At the HSE level, rhombohedral InGa3P3As in R3m, No. 160 shows a calculated direct band gap of 1.122 eV.